Calculated properties

tetragonal MgAu (space group I4₁/amd), (114) facet by r2SCAN meta-GGA -> work function Φ 4.00 eV
monoclinic ferrosoferric oxide (Fe₃O₄) (space group Cc) by r²SCAN+U -> bulk modulus 172 GPa [measured: Fe3O4 (magnetite, inverse spinel, Fd-3m): bulk modulus = 185.7 GPa (single crystal, adiabatic, VRH average from single-crystal constants, GHz ultrasonic interferometry)]
cubic Zr₃NbNi₂ (space group Fd-3m), (311) facet, nonmagnetic calculation by r2SCAN meta-GGA -> surface energy 2.11 J/m^2
NiFe2O4 (space group P4122) by derived from the RPA on the spins' coupling (on r²SCAN+U's orbitals) -> unsigned energy separation between parallel spin alignment and the most energetically favourable other spin arrangement (RPA) 205 meV per magnetic atom
BiPa2S6 (space group P-3), (11-20) surface by r²SCAN+rVV10 -> surface energy 0.58 J/m^2
cubic LiFeRh₂ (space group Fm-3m) by r2SCAN meta-GGA -> formation enthalpy -0.20 eV/atom
rhombohedral MgScHfTiO₆ (space group R3) by HSE06 hybrid DFT -> calculated min. direct gap 2.70 eV
Ba2Sr3O5 (space group P-3m1) by r2SCAN meta-GGA -> volume 18.5 Å³ per atom
hexagonal Ru₃Ir (space group P6₃/mmc) by r2SCAN meta-GGA -> formation enthalpy -0.01 eV/atom
monoclinic NiGe₂O₅ (space group P2₁/c) by r²SCAN+U -> volumetric mass density 6.17 g cm⁻³, energy relative to the most stable decomposition products 90 meV per atom
orthorhombic ScMn₃P₃ (space group Cmc2₁) by r²SCAN+rVV10 -> formation enthalpy -0.81 eV/atom
tetragonal MoGe (space group P4/nmm), nonmagnetic calculation by r²SCAN+rVV10 -> formation enthalpy -0.11 eV/atom
Co2MnSiO6 (space group P2/c) by r²SCAN+U -> volume 10.7 Å³ per atom
monoclinic Ti₂NiGe₂ (space group P2₁/m) by r2SCAN meta-GGA -> volume 14.7 Å³ per atom
rhombohedral LiSr₃OsO₆ (space group R-3c) by r²SCANh -> calculated bandgap 2.51 eV
SrC2 (space group C2/m) by HSE06 hybrid DFT -> calculated min. direct gap 1.19 eV